Calculated properties

1. pristine β-Si3N4(0001), C atom (bonded to H and 2 C; C-C 1.36 to 1.42 Å; one of 2 alike) of intact adsorbed HfCp(NMe2)3, coverage = 0.67/nm2: PBEsol ΔSCF on r2SCAN+rVV10 geometries (remark: not checked against measurements; the surface is metastable, as it has a lower form; partly dissociated, with a bond stretched by over 18%; at best metastable, as a reacted form is lower) C 1s BE shift from gas-phase CpHf(NMe2)3 (reference atom: C bonded to H, 2 C and Hf) -0.03 eV
2. bare, unpassivated (-111) surface of the monoclinic polymorph of HfO2, C atom (in C9H24HfN3; bonded to 3 H and N; C-N 1.46 Å) of the adsorbed product of the step Hf(NEtMe)4 → Hf(NEtMe)3* + NEtMe*, coverage = 0.76/nm2: PBEsol ΔSCF on r2SCAN+rVV10 geometries (remark: not checked against measurements; the product may have lower forms) C 1s CLS referenced to C bonded to 3 H and N in free Hf(NMeEt)4, average of 4 like atoms -0.32 eV
3. SiO2-covered 4H-SiC(1-100), C atom (bonded to 4 Si at 1.89 to 1.99 Å; 3.0 Å from the defect's centre; 1.9 Å into the 4H-SiC from the interface) at a C vacancy (charge 0; 3.7 Å into the 4H-SiC from the interface) in a stack: r2SCAN ΔSCF on HSE06 geometries (remark: atoms' shifts narrowly missed their lab check; one small model of the interface) C 1s CLS vs. the mean BE inside defect-free 4H-SiC 0.31 eV
4. clean Si(100)-p(2×2) with buckled dimers, C atom (bonded to 2 H, N and C; C-N 1.46 Å, C-C 1.53 Å; one of 2 alike) of intact adsorbed Hf(NEtMe)4, coverage = 0.42/nm2: PBEsol ΔSCF on r2SCAN+rVV10 geometries (remark: not checked against measurements) C 1s BE shift from C with 2 H, N and C as bonded neighbors in TEMAH vapor -0.25 eV
5. bare α-Al2O3(0001), C atom (in C6H16NSi; bonded to 3 H and C; one of 4 alike) of the adsorbed product of the step SiH3* → SiH2* + H* (earlier: SiH3(NiPr2) dissociates at its bond to NiPr2), coverage 0.73 per nm²: PBEsol ΔSCF on r2SCAN+rVV10 geometries (remark: not checked against measurements; the product may have lower forms) C 1s BE shift (reference: C attached to C and 3 H in SiH3(NiPr2) vapor) -1.20 eV
6. 4H-SiC, Al_Si–B_Si complex, 4H polytype, charge 0, on the Si site with 4 C at 1.88 to 1.89 Å and the Si site with 4 C at 1.89 to 1.90 Å, atom: C with 1 B at 1.60 Å, 2 Si at 1.88 Å and 1 Al at 2.05 Å, 1.6 Å from the defect: HSE06 ΔSCF on r2SCAN geometries (remark: such values missed their lab check) C 1s core-level shift relative to the same site in the perfect crystal -0.40 eV, ΔEB(C 1s) relative to the perfect-crystal C site average -0.43 eV
7. silanol-terminated SiO2 (α-cristobalite, (101) face) with 4.9 single ≡Si–OH sites per nm², C atom (in C6H18SbSi2Sn; bonded to 3 H and Si; one of 6 alike) of the adsorbed product of the step O-SnCl* + Sb(SiMe3)3 → O-Sn(Sb(SiMe3)2)* + SiMe3Cl (earlier: SnCl2 binds at O-H and loses Cl as HCl), coverage = 0.61/nm2: PBEsol ΔSCF on r2SCAN+rVV10 geometries (remark: not checked against measurements; the product may have lower forms; less sure, as electrons probably drifted into a level that the hole pulls down) core-level C 1s binding-energy shift (relative to C bonded to 3 H and Si in gaseous Sb(SiMe3)3) -0.18 eV
8. a-InGaZnO4 (6.9 OH/nm²), C atom (in C3H7AlO; bonded to H, O and 2 C) of the adsorbed product of the step O-H* + O-AlMe(OiPr)* → (O)2Al(OiPr)* + CH4 (earlier: AlMe2(OiPr) monomer binds at O-H and loses Me as CH4), coverage = 0.86/nm2: PBEsol ΔSCF on r2SCAN+rVV10 geometries (remark: not checked against measurements; one small patch, and a learned potential made the glass; the surface is metastable, as it has a lower form; the product may have lower forms) C 1s BE shift from gas-phase DMAI (reference atom: C bonded to H, O and 2 C) -0.54 eV
9. hydroxylated monoclinic ZrO2(-111), with 4.5 bridging OH per nm², C atom (bonded to 3 H and N; one of 2 alike) of intact adsorbed HNMe2, coverage 0.75 per nm²: PBEsol ΔSCF on r2SCAN+rVV10 geometries (remark: not checked against measurements) C 1s XPS chemical shift relative to C bonded to 3 H and N in gaseous dimethylamine (HNMe2) -0.84 eV
10. bare InP (110) substrate, C atom (in C6H18N3Ti; bonded to 3 H and N; one of 6 alike) of the adsorbed product of the step Ti(NMe2)4 → Ti(NMe2)3* + NMe2*, coverage = 0.68/nm2: HSE06 ΔSCF on r2SCAN+rVV10 geometries (remark: not checked against measurements; the product may have lower forms) C 1s BE shift, ref. C bonded to 3 H and N in gaseous Ti(NMe2)4, averaged over 8 such atoms -0.14 eV
11. clean Ge(100)-p(2×2) with buckled dimers, C atom (in CH3; bonded to 3 H, and to Ge of the surface; one of 2 alike) of the adsorbed product of the step InMe2* → InMe* + Me* (earlier: InMe3 dissociates at its bond to Me), coverage = 0.78/nm2: HSE06 ΔSCF on r2SCAN+rVV10 geometries (remark: not checked against measurements; the product may have lower forms) C 1s core-electron binding energy shift (ΔCEBE) from C attached to 3 H and one In in gaseous Me3In -0.76 eV
12. hydroxylated (001) face of anatase-phase TiO2 bearing 4.7 terminal OH groups per square nanometer, C atom (bonded to 3 H and Si; one of 2 alike) of intact adsorbed SiMe2(NMe2)2, coverage = 0.78/nm2: HSE06 ΔSCF on r2SCAN+rVV10 geometries (remark: not checked against measurements; the real surface's full reconstruction is left out; at best metastable, as a reacted form is lower) C 1s core-level shift with respect to C bound to 3 H and Si in gaseous bis(dimethylamino)dimethylsilane -0.35 eV
13. Mo(110) surface with a 1/2 ML (2×1) oxygen overlayer in threefold sites, C atom (in C6H14N; bonded to H, N and 2 C; C-N 1.50 Å, C-C 1.53 Å) of the adsorbed product of the step SiH3(NiPr2) → SiH3* + NiPr2*, coverage = 0.89/nm2: r2SCAN ΔSCF on r2SCAN+rVV10 geometries (remark: not checked against measurements; the product may have lower forms) core-level C 1s binding-energy shift (relative to C bonded to H, N and 2 C in gaseous SiH3(NiPr2), after adding the adsorbate-free surface's work function) -1.18 eV, initial-state part of the C 1s shift (relative to C bonded to H, N and 2 C in gaseous SiH3(NiPr2), after adding the adsorbate-free surface's work function) 1.06 eV, final-state (screening) part of the C 1s shift (relative to C bonded to H, N and 2 C in gaseous SiH3(NiPr2), after adding the adsorbate-free surface's work function) -2.24 eV
14. Ir(111), with a quarter layer of O in fcc hollows (2×2), C atom (bonded to 3 H and C; one of 3 alike) of intact adsorbed tBuOH, coverage 0.98 per nm²: r2SCAN ΔSCF on r2SCAN+rVV10 geometries (remark: not checked against measurements; the hole is probably overscreened in this small cell) core-level C 1s binding-energy shift (relative to C bonded to 3 H and C in gaseous tBuOH, after adding the adsorbate-free surface's work function) -0.36 eV, final-state (screening) part of the C 1s shift (relative to C bonded to 3 H and C in gaseous tBuOH, after adding the adsorbate-free surface's work function) -1.58 eV
15. structurally distorted (100)-oriented cubic TaN with a bare surface, C atom (bonded to H and 2 C, and to Ta of the surface; one of 2 alike) of intact adsorbed thiophene, coverage = 0.65/nm2: r2SCAN ΔSCF on r2SCAN+rVV10 geometries (remark: not checked against measurements; the thin slab distorts; the surface is metastable, as it has a lower form; the slab is probably too thin, so it may be 0.4 eV off) core-level C 1s binding-energy shift (relative to C bonded to H and 2 C in gaseous thiophene, after adding the adsorbate-free surface's work function) -2.35 eV, initial-state part of the C 1s shift (relative to C bonded to H and 2 C in gaseous thiophene, after adding the adsorbate-free surface's work function) 0.52 eV, final-state (screening) part of the C 1s shift (relative to C bonded to H and 2 C in gaseous thiophene, after adding the adsorbate-free surface's work function) -2.87 eV